DFT-r2SCAN predicts that the (112) surface of kesterite Cu2ZnGeS4 (I-4) (remark: may be polar) has a surface energy of 0.6 J/m².

DFT-r2SCAN predicts that Al₆Pd₅ (Immm) has a share of the positive part of the expansion at 300 K that modes with a negative Grüneisen parameter cancel, by r2SCAN of 0.00 %, a mean linear thermal expansion at 300 K in the full quasi-harmonic approximation by r2SCAN of 13.3 10⁻⁶/K and a mismatch between 21 × 10⁻⁶/K and the mean linear thermal expansion at 300 K by r2SCAN of 8.7 10⁻⁶/K.

r²SCAN+rVV10 predicts that Pd₂LaGeSb (P4/nmm) has a rise of the highest Raman-active line for 1% of linear compression of 15.4 cm⁻¹.

r²SCAN's bands fitted to HSE06's (with spin-orbit coupling) gives chalcopyrite GaCuTe₂ (I4̄2d) a band gap of the bands used, in HSE06 with spin-orbit coupling of 1.11 eV.

DFT-r2SCAN predicts that the (021) surface of SrV2O5 (Pmmn) has a surface energy of 0.8 J/m².

DFT-r2SCAN gives the (105) alpha-MoB surface a work function of 5.0 eV.

In the lab, BeS (F-43m) shows a density of 2.36 g/cm³ (ZnS type) and a cohesive energy of 199.7 kcal/mol. DFT-r2SCAN predicts that zinc-blende BeS (F4̄3m) has a density of 2.36 g/cm³, an energy above competing phases of -1222 meV/atom and a cohesive energy of 4.60 eV/atom.

isotropic Eliashberg theory in r²SCAN predicts that Al₃Co₃Si₄ (Im3̄m) has a superconducting temperature by isotropic Eliashberg theory of 0.0 K.